Calculated properties

Formula, Symmetry, Case, Method, Remark, Result
AlRh, "Pm-3m, #221", "vanadium diffusion via vacancies, Al-site species + V_Al pair, chemical-potential range cut off by elemental precipitation or spontaneous vacancies, stability against other compounds not imposed", r2SCAN, this method missed its lab check; diffusion in real samples may be far faster, activation energy of diffusion with equilibrium vacancies (Rh-rich) 2.81 eV; activation energy of diffusion with equilibrium vacancies (Al-rich) 4.59 eV
pristine tungsten (110) substrate, -, "surface W atom (bonded to 10 W, and to N of the adsorbate; 0.1 Å above the adsorbate-free surface's top heavy atom) beside intact adsorbed HNMe2, θ = 0.88 nm⁻²", r²SCAN on r²SCAN+rVV10 geometries, -, "Bader charge of W (ground state) 0.23 e; Bader charge of W (with the core hole, counting its charge) -0.34 e"
Sb2Te3, -, "knocked-on antimony atom, tetradymite structure, primary knock-on atom coordinated by 6 Te, 140-atom simulation cell at 0 K with the r2SCAN+rVV10 lattice, recoil roughly parallel to one bond, toward the neighbour (about 3° off), 3° from the nearest bond direction, 54° from [0001], straight-line path passing 0.1 Å from the Te atom 3.0 Å ahead, single 14.3 eV recoil event", r²SCAN molecular dynamics, -, distance of the struck atom from its site (at 7.56 fs) 0.36 Å; distance of the struck atom from its site (at 9.96 fs) 0.47 Å; distance of the struck atom from its site (at 17.44 fs) 0.80 Å; distance of the struck atom from its site (at 23.12 fs) 1.02 Å; distance of the struck atom from its site (at 34.91 fs) 1.26 Å; distance of the struck atom from its site (at 51.77 fs) 1.27 Å
uncovered Rh(111) surface, -, "reaction SiMe3* → SiMe2* + Me* (further dissociation; following SiMe3(NMe2) → SiMe3* + NMe2*; the grafted Si is bonded to one Rh of the surface), cell cross-section 0.99 nm² parallel to the surface", transition-state theory on rev-vdW-DF2//r²SCAN+rVV10, not checked against measurements; its electronic state is in doubt; r2SCAN+rVV10's magnetism here may be an artefact, log10 of the rate constant of crossing the barrier in s⁻¹ (100 °C) 10.6; log10 of the rate constant of crossing the barrier in s⁻¹ (200 °C) 10.9; log10 of the rate constant of crossing the barrier in s⁻¹ (300 °C) 11.1; log10 of the rate constant of crossing the barrier in s⁻¹ (400 °C) 11.3
reaction H2* + Br* → HBr* + H* on Si-terminated HfSi(210) (axes b < c < a), -, -, rev-vdW-DF2, "this method missed its lab check; probably too high; no saddle, and the path may rise further", energy of the proposed path's top above the separately adsorbed reactants 2.06 eV
A-type La2O3, -, "substitutional Sb impurity at the La site, total spin moment of 0 μB in the +2 charge state and 1 μB in the +1 charge state, with a metastable structure in the +2 charge state", HSE06, one charge is never the lowest (negative U), transition level above valence band (+2/+1) 1.86 eV; transition level below conduction band (+2/+1) 3.38 eV
hydroxylated wz-ZnO(0001) (5.6 μ-OH nm⁻²), -, "N atom (bonded to 2 C and Hf; one of 2 alike) of intact adsorbed HfCp(NMe2)3, θ = 0.92 nm⁻²", r²SCAN ΔSCF on r²SCAN+rVV10 geometries, "its lab check passed, but had no case like this; the slab has an unscreened polarization field; partly dissociated, with a bond stretched by over 18%; the slab's own field lowers the top's lines by roughly 0.2 eV against the substrate's; a bond of the surface opens", "core-level N 1s binding energy (from the vacuum level of the adsorbate-free surface, calibrated to one measured line) 399.89 eV"
rutile SnO2, "P42/mnm, #136", "substitutional N impurity at the O site complexed with a substitutional In impurity at the Sn site, charge +3, spin 1/2, about C1 symmetry, nucleus: O with 1 N at 1.36 Å and 2 Sn at 2.24 Å, 1.36 Å from the atom with the most spin", HSE06, -, net p spin on the atom (in its PAW sphere) 0.057 electrons
"3C-SiC:Se (F-43m, 1.56% of C sites, [Se] = 7.6×10²⁰ cm⁻³)", -, "neutral dopants on a regular lattice, r2SCAN cell of the dopant-free crystal, SOC off", HSE06 on r²SCAN geometries, not checked against measurements, "dopant scattering potential for electrons (rms matrix element times cell volume, between states 1.44 Å⁻¹ apart and 0.00 eV from the band edge) 200 eV Å³"
baddeleyite-type HfO2, -, "substitutional Y impurity at the Hf site complexed with a substitutional Nb impurity at the Hf site, ground-state configuration in each charge state", HSEsol, not checked against measurements, lowest principal value of the elastic dipole (positive if it expands the crystal) (charge 0) 1.5 eV; middle principal value of the elastic dipole (positive if it expands the crystal) (charge 0) 3.3 eV; highest principal value of the elastic dipole (positive if it expands the crystal) (charge 0) 6.6 eV
non-crystalline In–Ga–Zn oxide with [In]:[Ga]:[Zn] = 1:4:1, -, "12 Zn atoms, defect-free, melt-quenched sample 5", r²SCAN with semicore states, such values missed their lab check; a learned potential made the glass, mean size of the quadrupole coupling C_Q of ⁶⁷Zn (over all) 24.0 MHz; mean size of the quadrupole coupling C_Q of ⁶⁷Zn (over the 7 bonded to 4 O) 26.9 MHz; mean size of the quadrupole coupling C_Q of ⁶⁷Zn (over the 5 bonded to 5 O) 19.9 MHz
gaseous NbF4(OiPr)⁺, -, "doublet, cation of: tetrafluoro(isopropoxo)niobium", ωB97X-D3(BJ), the ion is at best metastable, zero-point energy 2.878 eV
chlorinated α-Al2O3 (0001) surface with 5.1 terminal Cl and 5.1 bridging OH groups per square nanometre, -, "reaction O-H* + ZrCp(NMe2)3 → O-Zr(C5H5)(NMe2)2* + HNMe2 (first ligand exchange), cell cross-section 1.37 nm² parallel to the surface", HSE06-D3(BJ)//r²SCAN+rVV10, not checked against measurements, "reaction energy (from the separated reactants to the adsorbed products, before desorption) 1.33 eV"
gaseous SePh2, -, name: diphenylselenium, ωB97M-V//ωB97X-D3(BJ), -, change in the cation's energy on relaxing from the neutral's geometry -0.17 eV
AlAs, "F-43m, #216", "Si_As at the As core of the 90° Shockley partial dislocation, Burgers vector 1/6⟨112⟩, line along ⟨110⟩, glide plane (111), core structure: glide set, with the double-period reconstruction, one defect per 16.1 Å of line", r2SCAN, -, "distance from Si to its nearest atom (at the core, charge -1) 2.39 Å; Löwdin charge of Si (at the core, charge -1) -0.17 e; distance of its best site from the core's centre (charge -1) 0.6 Å; excess Voronoi volume of its best site in the clean core (charge -1) 2.9 %"
Si-I, -, "Co at an interstitial site complexed with a C substitutional, overall spin moment 2 μB when the defect charge is +1, 1 μB when it is 0", HSE06, "the pair isn't bound at some charges; from an extrapolated curve; such barriers missed their lab check, and real ones can be far lower", classical capture barrier from the configuration-coordinate curves (hole capture at charge 0) 0.10 eV
amorphous ternary oxide containing indium and zinc in a mole ratio of 1 to 1, -, "O atom (neighbours Zn at 1.94 Å (which has 5 O), In at 2.09 Å (5 O), In at 2.19 Å (6 O), In at 2.19 Å (6 O)), pristine, quenched model 3, 1 eV broadening, energies calibrated against the measured ZnO peak", r²SCAN with half a core hole, not checked against measurements; a learned potential made the glass, peak cross-section of the O K-edge absorption (1st of 3 peaks) 0.97 Mb; peak cross-section of the O K-edge absorption (2nd of 3 peaks) 1.31 Mb; peak cross-section of the O K-edge absorption (3rd of 3 peaks) 0.33 Mb
low-k organosilicate glass (SiCOH) with a 1:3 CH3:Si ratio (Si30C10O55H30 supercell), -, "reaction Si-CH3 + CH3OH → Si-OCH3 + CH4 of one molecule with one Si-CH3 bond, scission of one 1.84 Å bond chosen for its low-lying transition state, with 3 O and 1 C around the attacked silicon and 3 H and 1 Si around the leaving carbon, whose other bonds lie 110°, 111° and 112° from it", rev-vdW-DF2 on r²SCAN+rVV10 geometries, the same calculation in r2SCAN+rVV10 missed its lab check on reaction energies; the glass is a bond-switching model, "reaction energy (from the free gas and the empty glass, with the by-product removed to the gas, negative if favourable) -1.24 eV"
hydroxylated α-cristobalite SiO2(101) with 4.9 single silanols per nm², -, "reaction O-Co(MeCp)* + H2O → O-Co(OH)* + MeCpH (co-reactant's ligand exchange; following O-H* + Co(MeCp)2 → O-Co(MeCp)* + MeCpH; the grafted Co is bonded to one O and one OH of the surface), cell cross-section 1.63 nm² parallel to the surface", rev-vdW-DF2//r²SCAN+rVV10, not checked against measurements; the reference surface relaxed to a lower form, "adsorption energy before reaction (negative if bound) -1.28 eV; reaction energy (from the separated reactants to the separated products) 0.73 eV; reaction energy (from the separated reactants to the separated products, at the best site found) 0.70 eV; reaction energy (from the separated reactants to the adsorbed products, before desorption) -0.43 eV; desorption energy of the gaseous product 1.15 eV"
reaction Ru(C2H5)Cp(CO)2* + O* → Ru(cyclo[CCHCHCHCH])(C2H5)(CO)2* + OH* on Ru(10-15) precovered with 5.9 O per nm², -, 1.69 nm² of surface per periodic cell, r²SCAN+rVV10//rev-vdW-DF2, "the same calculation in rev-vdW-DF2 missed its lab check on clean surfaces' barriers; the layer rearranges into a higher form than its reference, and a lower one may exist; the barrier may be far too high, as the path may not begin at the reactant's lowest pose; the search may have missed a lower arrangement of the layer", activation barrier from the separately adsorbed reactants 2.00 eV
wurtzite AlN, -, "substitutional Mg impurity at the Al site complexed with a substitutional B impurity at the Al site, charge 0, spin 1/2, about Cs symmetry, nucleus: N with 1 B at 1.47 Å, 2 Al at 1.90 to 1.91 Å and 1 Mg at 2.12 Å, 3.26 Å from the atom with the most spin", DD-PBE0 on HSE06 geometries, "the sign means little, as η is near 1", quadrupole coupling eQVzz/h of ¹⁴N 1.01 MHz
non-crystalline In–Ga–Zn oxide with [In]:[Ga]:[Zn] = 2:1:3, -, "Zn atom (neighbours O at 1.94, 1.97 and 2.03 Å; H at 1.67 Å; nearest metal Zn at 2.91 Å; 1.67 Å from the defect) at interstitial H (charge -1; as H on metal; nearest metals Zn at 1.7 Å, Ga at 1.8 Å, In at 2.6 Å, Ga at 3.0 Å and Zn at 3.0 Å)", LAK ΔSCF on r²SCAN geometries, "not checked against measurements; a learned potential made the glass; usually not the lowest form at this charge; without the cell's charged background, about 0.2 eV higher per unit of positive charge", core-level Zn 2p binding-energy shift (relative to its element's mean in the defect-free film) -0.08 eV
non-crystalline In–Ga–Zn oxide with [In]:[Ga]:[Zn] = 3:1:1, -, "In atom (bonded to 4 O and 1 H; to 6 O without the defect; 1.86 Å from the defect) at interstitial H (charge -1; as H on metal; nearest metals Zn at 1.6 Å, In at 1.9 Å, In at 3.0 Å, In at 3.4 Å and In at 3.5 Å)", r2SCAN, "such values missed their lab check, which had only other elements; a learned potential made the glass; usually not the lowest form at this charge", quadrupole coupling C_Q of ¹¹⁵In 271 MHz; field-gradient asymmetry η 0.09
reaction NiCp(NO)* → Ni(Cp)* + NO* on Al/Ni-terminated NiAl(110) precovered with 4.3 C2H5 per nm², -, 0.94 nm² of surface per periodic cell, harmonic transition-state theory on r²SCAN+rVV10//rev-vdW-DF2, "the same calculation in rev-vdW-DF2 missed its lab check on clean surfaces' barriers; the layer rearranges into a higher form than its reference, and a lower one may exist; the barrier may be too high, as the path starts above the reactants' lowest state; may be too fast, as any rise to the separated fragments isn't counted", log10 of the forward rate constant in s⁻¹ (200 °C) 3.5; log10 of the forward rate constant in s⁻¹ (300 °C) 5.2; log10 of the forward rate constant in s⁻¹ (400 °C) 6.4
SiC, "P63mc, #186", "Cr_Si at the Si core of the basal-plane 90° Shockley partial dislocation, 4H polytype, Burgers vector 1/3⟨1-100⟩, line along ⟨11-20⟩, glide plane (0001), core structure: glide set, with the double-period reconstruction, one defect per 12.3 Å of line", r2SCAN, this method missed its lab check in Si, "binding energy to the dislocation (positive if they attract, Fermi level 0.48 eV above the valence band) 1.13 eV; binding energy to the dislocation (positive if they attract, Fermi level 2.4 eV above the valence band) 1.25 eV"
ZrHfO4, "Pc, #7", "substitutional Ti impurity at the Hf site complexed with a substitutional C impurity at the O site, polar orthorhombic phase, Hf and Zr in alternate (001) planes, charge +1, spin 1/2, on the O site with 2 Hf and 1 Zr at a mean 2.11 Å, about C1 symmetry, nucleus: C with 1 O at 1.38 Å, 1 Ti at 2.02 Å, 1 Hf at 2.29 Å and 2 Zr at 2.59 to 2.94 Å, part of the defect and with the most spin", r²SCAN on HSE06 geometries, this charge is never the stable one; in a test radical the isotropic part was over 25% off the all-electron value, isotropic ¹³C hyperfine coupling a 90.1 MHz; axial ¹³C hyperfine coupling b (A∥ = a + 2b) 56.4 MHz
a free-standing (10-10) film of 6 cation layers cut from wurtzite (P63mc) AlN, -, "3×2 cell, bare, doped with 1 Sc for Al per 92 Å² cell, dopants in the middle layers", r²SCAN+rVV10, not checked against measurements; the k-mesh can miss a band edge, ionisation energy (face with the higher vacuum level) 5.85 eV; ionisation energy (face with the lower vacuum level) 5.82 eV; electron affinity (face with the higher vacuum level) 2.65 eV; electron affinity (face with the lower vacuum level) 2.62 eV; theoretical band gap (counting any surface states) 3.20 eV
one Cu adatom on strained Au(111) (ε_xx = ε_yy = +1.5%), -, -, r²SCAN+rVV10, this method missed its lab check on metal adatoms, adsorption energy from the free atom (negative if bound) -3.147 eV
gas-phase dissociation Hf(SiCl3)(NMe2)3⁺ (rearranged) → Hf(NMe2)3 + SiCl3⁺, -, -, ωB97M-V//ωB97X-D3(BJ), not checked against measurements, dissociation energy at 0 K 4.01 eV
a shorted capacitor of polar (Pca21) HfO2 (001) between Ti-ended TiN(111) electrodes, -, "8 cation planes thick, rock-salt TiN strained to fit the film, abrupt single-domain model, polarization counted from cubic fluorite, with 1/2 O added and 1/2 H added for each outermost cation at its top interface, at the bottom electrode", r²SCAN+rVV10, this method missed its lab check; includes any change in the interface's bonding, change in the electron barrier on polarization switching (pointing away from the electrode minus toward it) -0.15 eV; effective screening length -0.012 Å
short-circuited NiSi2(111)/wz-Al0.67Sc0.33N(0001)/NiSi2(111) heterostructure with each electrode terminated by its Si plane, -, "8 cation planes thick, ordered alloy with zigzag chains of the rarer cation, fluorite-type NiSi2 strained to fit the film, abrupt single-domain model, polarized from bottom to top, with one N vacancy in the outermost layer at the top interface, one per 83 Å², neutral cell, planes counted from the interface that the polarization points away from", r²SCAN+rVV10, not checked against measurements, mean cation Bader charge in cation plane 7 2.22 e; mean cation Bader charge in cation plane 8 2.08 e
"surface reaction Rh(CH2CHCH2)(CO)2* → Rh(CH2CCH2)(CO)2* + H* over MnP-structured RhSi(011), Si-terminated, axes b < a < c, with a preadsorbed I density of 7.6 per nm²", -, 1.58 nm² of surface per periodic cell, r²SCAN+rVV10//rev-vdW-DF2, the same calculation in rev-vdW-DF2 missed its lab check on clean surfaces' barriers, energy of the transition state relative to the gas-phase reactant 2.46 eV